DFT results

1. amorphous HfO2 with 6.7 OH/nm², H2O adsorbed on a full inhibitor layer of 1-octanethiol (bound by OctSH + OH* → C8H17S* + H2O; 4.2 per nm²), 1.19 nm² cell, gas at 10 Pa: transition-state theory on HSE06-D3(BJ)//r2SCAN+rVV10 (remark: r2SCAN+rVV10 missed its lab check on layers' densities and losses; one patch of a glass that a learned potential made) base-10 logarithm of the equilibrium fractional coverage of the intact adsorbate at 250 °C, without reactions -3.2
2. hydroxylated hexagonal La2O3(0001), with 10.0 OH per nm², tricarbonyl(trimethylenemethane)ruthenium adsorbed on a full inhibitor layer of aniline (bound by aniline + OH* → C6H6N* + H2O; 3.3 per nm²), less one molecule per cell,, 1.20 nm² cell, gas at 10 Pa: transition-state theory on optB88-vdW//r2SCAN+rVV10 (remark: not checked against measurements; the slab has a lower form; the surface has many forms, and lower ones may exist; with estimated vibrations) base-10 logarithm of the equilibrium fractional coverage of the intact adsorbate at 250 °C, without reactions -5.2
3. bare WC(0001), W-terminated, tricarbonyl(trimethylenemethane)ruthenium adsorbed on a full inhibitor layer of aniline (bound by aniline → C6H6N* + ½ H2; 3.4 per nm²), 0.88 nm² cell: r2SCAN+rVV10 (remark: the layer has a lower form) nearest-neighbour distance from the molecule's O to inhibitor H 2.47 angstrom, elevation of the precursor's Ru above the highest non-hydrogen atom of the undisturbed layer 1.8 angstrom, Bader charge of the adsorbate -0.04 e
4. bare TiN(100), reaction Ru(tmm)(CO)3 → Ru(tmm)(CO)2* + CO* (Ru(tmm)(CO)3 = tricarbonyl(trimethylenemethane)ruthenium) at a full inhibitor layer of 1,2-ethanedithiol (bound by ethanedithiol → C2H5S2* + ½ H2; 3.4 per nm²), less one molecule per cell,, 1.78 nm² cell: optB88-vdW//r2SCAN+rVV10 (remark: not checked against measurements; other bonds change too; the reference layer relaxed to a lower form) adsorbed-product state energy with respect to the isolated reactants 0.14 eV